DFT results

orthorhombic Mg2 S3 Se1 Te4 Zn6 (space group Fmm2, orthorhombic) by DFT (r2SCAN) => ΔH_mix relative to MgZn3Se2Te2 (Pmm2) and MgZn3S2Te2 (Pmm2) 4.855 meV per atom